Task: estimate the r2SCAN+rVV10//rev-vdW-DF2 result for NH3 adsorbed on the Mo(110) surface precovered with 3.6 × 10^14 PF3/cm² (supercell area of 1.12 nm²) (remark: the same calculation in rev-vdW-DF2 missed its lab check on clean surfaces).
Answer: Ead (negative = bound) -1.57 eV and change in adsorption energy relative to the clean surface (positive = weaker binding) -0.36 eV

Task: estimate the ωB97X-D3(BJ) result for SiBr4 + GeH4 → SiHBr3 + GeH3Br (gas-phase ligand exchange).
Answer: length of the new silicon–hydrogen bond in the first reaction product 1.47 Å, MBO(Si–H) for the new bond in the first product 0.94, Hirshfeld charge of Si in the first product 0.28 e, Ge-Br distance (new bond, second product) 2.30 Å, Ge-Br Mayer BO (bond formed, product 2) 1.01 and Hirshfeld (stockholder) charge on the second product's Ge atom 0.30 e

Q: What does RPBE//rev-vdW-DF2 give for the dissociation of adsorbed SiH2I2 into adsorbed SiH2I and I on Br-covered, Si-terminated tetragonal MoSi2(112) (6.5 Br nm⁻²) (supercell area of 1.24 nm²) (remark: the layer has a lower arrangement that the search missed; the barrier may be too high, as the path starts above the reactants' lowest state; the surface itself rearranges; the layer rearranges into a higher form than its reference, and a lower one may exist)?
A: The energy of the activated complex relative to the reactant in the gas phase is 3.54 eV.

Q: What does GGA-PBEsol give for Zn_5/α-cristobalite SiO2(101) with 4.9 single Si–OH groups per nm² (adsorbed without reacting with the surface) (remark: the same calculation in r2SCAN+rVV10 missed its lab check; a larger cell may hold a lower, longer shape; the flat form isn't level)?
A: The energy of the heaped or upright form relative to the flat-lying form is -0.67 eV.

Task: estimate the RPBE//rev-vdW-DF2 result for CH3CH2O adsorbed on Rh(111) precovered with 2.5 Me-amd per nm² (1.57 nm² cell, Me-amd: N,N'-dimethylacetamidinate) (remark: the same calculation in rev-vdW-DF2 missed its lab check on clean surfaces; the clean surface's cell may differ in width).
Answer: change in adsorption energy relative to the clean surface (positive = weaker binding) 0.54 eV

Task: estimate the HSE06 on r2SCAN geometries result for an O atom (bonded to 1 In, 1 Ga and 2 Zn; 2.71 Å from the defect) at an O vacancy holding one H (charge +1; as H on metal; the missing O was bonded to 2 In and 2 Zn; nearest metals Zn at 2.0 Å, In at 2.1 Å, In at 2.1 Å, Ga at 3.7 Å and Ga at 3.7 Å) in amorphous In-Ga-Zn oxide (In:Ga:Zn = 5:1:6) (remark: such values missed their lab check; a learned potential made the glass; includes a lasting rearrangement of the glass).
Answer: C_Q (e²qQ/h) of ¹⁷O -3.96 MHz

Q: What does DD-r2SCAN give for a complex of hafnium-site yttrium and hafnium-site yttrium in hafnon (HfSiO4) (ground-state structure at each charge state q) (remark: not checked against measurements)?
A: The acceptor level (0/−1) above Ev is 1.27 eV, the pressure coefficient of the energy separation from the VBM up to the (0/-1) level is -3 meV/GPa and the pressure coefficient of the (0/-1) transition level relative to the conduction band, as depth below the CBM is 27 meV/GPa.

Q: What does HSE06 give for a complex of gallium-site aluminum and gallium-site beryllium in beta-Ga2O3 (C2/m) (charge 0, spin 1/2, on the Ga site with 4 O at a mean 1.84 Å and the Ga site with 6 O at a mean 2.00 Å, about C1 symmetry, nucleus: Ga with 6 O at 1.92 to 2.08 Å, 2.08 Å from the atom with the most spin, the lower in isotropic coupling's size of 2 such)?
A: The ⁶⁹Ga quadrupole coupling constant is 20.2 MHz, the EFG asymmetry parameter η is 0.20, the ∫(ρ↑ − ρ↓) dV over the atom's Voronoi cell is -0.007 electrons, the site-projected net spin of s character (PAW sphere) is -0.003 electrons and the integrated p spin density inside the atomic PAW sphere is -0.006 electrons.

Task: estimate the PBEsol ΔSCF on r2SCAN+rVV10 geometries result for a C atom (bonded to 3 H and Si; one of 6 alike) of intact adsorbed SiMe3(NHSiMe3) on bare AlN(10-10) surface (surface concentration Γ = 0.59 nm⁻²) (remark: its lab check passed, but had no case like this; at best metastable, as a reacted form is lower).
Answer: C 1s core-level binding energy (CLBE, from the surface's pre-adsorption vacuum level, aligned to one measured peak) 290.15 eV

Q: What does DD-PBE0 on HSE06 geometries give for a complex of oxygen-site nitrogen and oxygen-site nitrogen in polar orthorhombic HfO2 (Pca2_1) (charge +3, spin 1/2, on the O site with 3 Hf at a mean 2.10 Å and the O site with 4 Hf at a mean 2.18 Å, about C1 symmetry, nucleus: O with 3 Hf at 2.04 to 2.16 Å, 2.62 Å from the atom with the most spin) (remark: the electron may be partly the host's own)?
A: The ¹⁷O hyperfine coupling (Axx + Ayy + Azz)/3 is -9.50 MHz, the uniaxial hyperfine constant b of the oxygen-17 nucleus (A∥ = a + 2b) is -4.04 MHz, the ¹⁷O quadrupolar coupling constant CQ is 1.03 MHz and the ∫(ρ↑ − ρ↓) dV over the atom's Voronoi cell is 0.024 electrons.

Q: What does PBEsol on r2SCAN geometries give for vacancy-assisted osmium migration in ZrC (Fm-3m) (replacing zirconium, with a zirconium-site vacancy as its partner) (remark: the same calculation in r2SCAN missed its lab check; a lower path may be missing)?
A: The activation energy for diffusion with a frozen-in vacancy concentration is 3.22 eV.

Task: estimate the HISS result for C_O + H near the interface of amorphous HfO2 on amorphous InGaZnO4 (in the amorphous InGaZnO4, 6.7 Å away from interface 1) (remark: one site in one model; one charge is only metastable; the glass itself may hold the carrier; the passivant doesn't stay bonded at the defect; a nearby site is lower; a lower state of another sort isn't counted; includes a wider rearrangement of the stack; an unsure charge correction; the same calculation in HSE06 missed its lab check).
Answer: thermodynamic transition level ε(+7/+5) relative to the valence band maximum of amorphous InGaZnO4 3.89 eV

Task: estimate the ωB97M-V//ωB97X-D3(BJ) result for the gas-phase abstraction Mo(PhEt)2 + CH3 → Mo(cyclo[C(CHCH3)CHCHCHCHCH])(PhEt) + CH4 (PhEt: ethylbenzene) (remark: this method missed its lab check on transition metals' reaction enthalpies).
Answer: enthalpy of reaction at 298 K -69.9 kJ mol⁻¹, reaction Gibbs energy ΔrG at 100 °C and 1 bar -73.2 kJ mol⁻¹, reaction Gibbs energy ΔrG at 200 °C and 1 bar -74.1 kJ mol⁻¹, reaction Gibbs energy ΔrG at 300 °C and 1 bar -74.9 kJ mol⁻¹ and reaction Gibbs energy ΔrG at 400 °C and 1 bar -75.6 kJ mol⁻¹

Task: estimate the LC-ωPBE-D3(BJ)/SMD//B3LYP-D4 result for the aqueous oxidation of the Si-H bond of Si(SiH3)F2-H (a cluster model of silicon) by ClO⁻ (3 further explicit waters, etchant at 1 mol/L, an alternative to the lowest path found, multistep oxidation) (remark: this method missed its lab check; rough, as a constrained structure stands in for a saddle; only the oxidant's O transfer was searched, and its Cl transfer may be much faster).
Answer: ΔG‡ at 25 °C (maximum rise in G from the reactants or any prior minimum) 74.6 kJ mol⁻¹

Task: estimate the HSE06 result for silicon-site phosphorus in ZrSiO4 (I4_1/amd) (N↑ − N↓ equivalent to 1 μB at q = 0 and 0 μB at q = -1, higher-lying local minimum at q = 0) (remark: one charge is never the lowest (negative U); it has rearranged away from the named sites; one vibration describes it poorly; such barriers missed their lab check, and real ones can be far lower).
Answer: classical electron capture barrier at charge 0 from the configuration coordinate diagram 0.06 eV, Marcus activation energy for electron capture by the defect in charge state 0 0.04 eV, classical hole capture barrier at charge -1 from the configuration coordinate diagram 1.23 eV and nonradiative hole capture barrier in the Marcus approximation, charge state -1 before capture 0.44 eV

Q: What does r²SCAN give for polar orthorhombic (Pca21) ZrO2 with Zn on 6.25% of the cation sites and Mo on 6.25% of the cation sites (zero stress, single Zr28Zn2Mo2O64 SQS cell, homogeneous polarization switching with polar and spacer layers interchanged) (remark: the same calculation in r2SCAN+rVV10 missed its lab check; real films switch at far lower fields)?
A: The intrinsic coercive field from max. dE/dP along the path, forward switching is 4.1 MV/cm and the backward intrinsic coercive field (maximum-slope estimate from the switching path) is 5.1 MV/cm.

Task: estimate the HSE06 result for As on N's site next to Be on Ga's site in wurtzite GaN (P63mc) (charge 0, spin 1/2, about Cs symmetry, nucleus: Be with 3 N at 1.73 Å and 1 As at 2.28 Å, part of the defect, 2.28 Å from the atom with the most spin).
Answer: smallest-magnitude principal ⁹Be hyperfine value -0.01 MHz, ⁹Be hyperfine eigenvalue with the intermediate magnitude 4.69 MHz and largest in absolute value of the three ⁹Be principal hyperfine couplings 4.72 MHz

Q: What does r2SCAN molecular dynamics give for one impact of a neutral 50 eV Ar atom on clean α-Al2O3(0001) surface (incident along the normal, aimed at a point 0.1 Å from the highest Al atom, on a line that passes 0.10 Å from Al at the top and 1.61 Å from O 0.1 Å below the top, slab at 0 K, depths below the host's highest atom, negative above it) (remark: one trajectory, not a mean)?
A: The projectile dNN (t = 0.8 fs) is 3.87 Å, the projectile dNN (t = 5 fs) is 3.22 Å, the projectile dNN (t = 9.2 fs) is 2.57 Å, the projectile dNN (t = 13.4 fs) is 1.92 Å, the projectile dNN (t = 18.5 fs) is 1.32 Å and the projectile dNN (t = 19.4 fs) is 1.31 Å.

Q: What does GGA-PBEsol give for Ag migration by the interstitial mechanism in rhombohedral LaAlO3 (R-3c) (path: the lowest for long-range travel, charge +2) (remark: rough, as the host's stress is far from linear; depends on the cell's size; not checked against measurements)?
A: The volume of migration, defined as +∂Em/∂p is 4.2 Å³.

Q: What does optB88-vdW//rev-vdW-DF2 give for the transfer of one hydrogen atom from Si2H6* to the surface, leaving SiH3SiH2*, on Co/Si-terminated CoSi(100) with Si preadsorbed at an areal density of 13.7 nm⁻² (supercell area of 1.17 nm²) (remark: the same calculation in rev-vdW-DF2 missed its lab check on clean surfaces' barriers; it binds differently on the clean surface)?
A: The TS energy shift, covered minus clean surface, gas-referenced is 1.92 eV.

Q: What does r2SCAN with semicore states give for an O atom (bonded to 3 In and 1 Zn at 2.02 to 2.38 Å) in amorphous indium-zinc oxide (2:1 In:Zn) (defect-free, melt-quenched sample 7) (remark: such values missed their lab check; a learned potential made the glass)?
A: The C_Q (e²qQ/h) of ¹⁷O is 4.20 MHz.

Task: estimate the ωB97M-V//ωB97X-D3(BJ) result for gaseous MnCp(CO)(SMe2) (name: carbonyl(cyclopentadienyl)(dimethyl sulfide)manganese).
Answer: Mn 3d character of the vertically ionized orbital 69 %, C 2p character of the vertically ionized orbital 18 %, O 2p character of the vertically ionized orbital 11 % and √⟨r²⟩ of the orbital emptied upon vertical ionization 1.4 Å

Q: What does LDA give for a 3-layer stack of α-In2Se3 (fourfold side down) in AbBcA CaAbC BcCaB stacking (site order: bottom to top, uppercase = anion) (remark: not checked against measurements; rough, as the gap is nearly or fully closed)?
A: The absolute VBM position (referenced to the vacuum above) is -6.487 eV and the E_CBM w.r.t. the vacuum above the top surface is -6.567 eV.

Q: What does rev-vdW-DF2 give for the elementary step CH3N* → CH2N* + H* at the Co/Si-terminated (110) surface of CoSi2?
A: The C–H distance in the transition state, breaking bond is 1.68 Å, the absolute value of the transition-state imaginary frequency, frozen slab is 834 cm⁻¹, the Bader charge on the adsorbate in the transition state (net) is -1.48 e and the ZPE(TS) − ZPE(reactant state) is -0.17 eV.